Al (Fm-3m), pair of substitutional tungsten (replacing aluminum) and interstitial nitrogen atoms, separated by 3.50 Å, 2 host atoms adjacent to both, 4 Al around N, 108-site supercell
functional: RPBE on rescaled r2SCAN geometries
remark: not checked against measurements; the interaction reaches far, so further shells and periodic images may matter; may not be converged with the k-mesh
binding energy of the complex (positive if association is favoured): -0.110 eV

individual Cd atom on a free-standing 1H-WSe2 membrane with a defect cut from its upper face by removing one W and three Se atoms bonded to it
functional: rev-vdW-DF2 on r2SCAN+rVV10 geometries
remark: the same calculation in r2SCAN+rVV10 missed its lab check
depth of the deepest binding site below the free-atom energy (positive if bound): 0.82 eV
energy at the top of the pass-through barrier, relative to the atom far from the sheet: -0.35 eV
energy change from an adatom on the pristine sheet to the most stable site: -0.66 eV
transition-state energy for passing through the sheet, relative to an adatom on the pristine sheet: -0.19 eV

Mo (Im-3m), pair of substitutional chlorine atoms on the Mo sublattice, 108-site cell, d = 2.78 Å (sites 2.73 Å apart), no host neighbours in common
functional: DFT (r2SCAN)
remark: this method missed its lab check on indium's pairs in Cu and Ag
binding energy of the complex (positive if association is favoured): 1.095 eV

one Ga atom on free-standing monolayer 1H-MoSe2 with a vacancy of one Mo and three of its Se neighbours (cut from the upper face)
functional: r2SCAN+rVV10
remark: this method missed its lab check
depth of the deepest binding site below the free-atom energy (positive if bound): 3.29 eV
energy at the top of the pass-through barrier, relative to the atom far from the sheet: -2.41 eV
lowest-energy-site energy with respect to bulk gallium: -0.26 eV
energy of the penetration transition state referenced to bulk Ga: 0.62 eV
energy change from an adatom on the pristine sheet to the most stable site: -2.05 eV
transition-state energy for passing through the sheet, relative to an adatom on the pristine sheet: -1.17 eV

hexagonal ruthenium (P63/mmc, no. 194), Ti-Cl pair (Ti on Ru's site and Cl off-centre on a vacant Ru site), 96-atom host supercell
functional: RPBE on rescaled r2SCAN geometries
remark: the same calculation in r2SCAN missed its lab check on indium's pairs in Cu and Ag; may include binding to the vacancy beside Cl
maximum binding energy among the configurations examined (attraction positive): 0.340 eV

one Sc atom on free-standing monolayer 1H-WS2 with a vacancy of one W and three of its S neighbours (cut from the upper face)
functional: RPBE on r2SCAN+rVV10 geometries
remark: the same calculation in r2SCAN+rVV10 missed its lab check
depth of the deepest binding site below the free-atom energy (positive if bound): 5.70 eV
energy at the top of the pass-through barrier, relative to the atom far from the sheet: -5.34 eV
energy change from an adatom on the pristine sheet to the most stable site: -4.52 eV
transition-state energy for passing through the sheet, relative to an adatom on the pristine sheet: -4.16 eV

free-standing 1H-WS2 monolayer with one top-face S monovacancy and a single N atom on the sheet
functional: HSE06-D3(BJ) on r2SCAN+rVV10 geometries
remark: barely checked against measurements
E(host) + E(free atom) − E(host + atom) at the lowest-energy site: 6.15 eV
energy relative to ½ N2, at its deepest site: -1.28 eV
deepest-site energy with respect to the adsorbed atom on the undefected layer: -5.32 eV

one Cl atom on free-standing graphene with a single C vacancy whose 3 rim atoms are replaced by N
functional: HSE06-D3(BJ) on r2SCAN+rVV10 geometries
remark: barely checked against measurements
E(host) + E(free atom) − E(host + atom) at the lowest-energy site: 1.33 eV
energy relative to ½ Cl2, at its deepest site: -0.02 eV
deepest-site energy with respect to the adsorbed atom on the undefected layer: -0.65 eV

one Ga atom on free-standing monolayer 1H-WS2 with two neighbouring empty S columns
functional: RPBE on r2SCAN+rVV10 geometries
remark: the same calculation in r2SCAN+rVV10 missed its lab check
depth of the deepest binding site below the free-atom energy (positive if bound): 1.95 eV
energy at the top of the pass-through barrier, relative to the atom far from the sheet: 0.59 eV
energy change from an adatom on the pristine sheet to the most stable site: -1.65 eV
transition-state energy for passing through the sheet, relative to an adatom on the pristine sheet: 0.89 eV

Rh (Fm-3m), pair of substitutional aluminum (replacing rhodium) and interstitial hydrogen atoms, separated by 2.12 Å, 4 host atoms adjacent to both, 5 Rh around H, 108-site supercell
functional: RPBE on rescaled r2SCAN geometries
remark: not checked against measurements
binding energy of the complex (positive if association is favoured): -0.114 eV

NiSi (Pnma), pair of substitutional arsenic (replacing silicon) and interstitial hydrogen atoms, MnP-type structure, 96-site supercell, separation 3.77 Å, 1 shared host neighbour, H with 3 Ni and 2 Si neighbours
functional: DFT (r2SCAN)
remark: not checked against measurements
binding energy of the complex (positive if association is favoured): -0.003 eV

one N atom on free-standing graphene with a trivacancy
functional: RPBE-D3(0) on r2SCAN+rVV10 geometries
remark: barely checked against measurements
E(host) + E(free atom) − E(host + atom) at the lowest-energy site: 7.82 eV
energy relative to ½ N2, at its deepest site: -2.79 eV
deepest-site energy with respect to the adsorbed atom on the undefected layer: -7.17 eV

one Br atom on free-standing monolayer 1H-MoS2 with one S vacancy in the upper face
functional: r2SCAN+rVV10
remark: barely checked against measurements
E(host) + E(free atom) − E(host + atom) at the lowest-energy site: 2.70 eV
energy relative to ½ Br2, at its deepest site: -1.55 eV
deepest-site energy with respect to the adsorbed atom on the undefected layer: -1.99 eV

Cu (Fm-3m), Mn-F complex formed by replacing two Cu atoms with one Mn and one F, supercell size: 108 sites
functional: RPBE on rescaled r2SCAN geometries
remark: the same calculation in r2SCAN missed its lab check on indium's pairs in Cu and Ag
maximum binding energy among the configurations examined (attraction positive): 0.280 eV

one Pb atom on free-standing monolayer 1H-WSe2 with two neighbouring Se vacancies in the upper face
functional: r2SCAN+rVV10
remark: this method missed its lab check
depth of the deepest binding site below the free-atom energy (positive if bound): 3.07 eV
energy at the top of the pass-through barrier, relative to the atom far from the sheet: 2.88 eV
lowest-energy-site energy with respect to bulk lead: 0.03 eV
energy of the penetration transition state referenced to bulk Pb: 5.98 eV
energy change from an adatom on the pristine sheet to the most stable site: -2.15 eV
transition-state energy for passing through the sheet, relative to an adatom on the pristine sheet: 3.80 eV

CuAl2 (I4/mcm), pair of substitutional manganese (replacing copper) and interstitial fluorine atoms, θ phase, supercell of 96 sites, pair separation 4.24 Å, no common host neighbour, F coordinated by 2 Al
functional: PBEsol on rescaled r2SCAN geometries
remark: not checked against measurements; the functionals find different magnetic states
binding energy of the complex (positive if association is favoured): -0.091 eV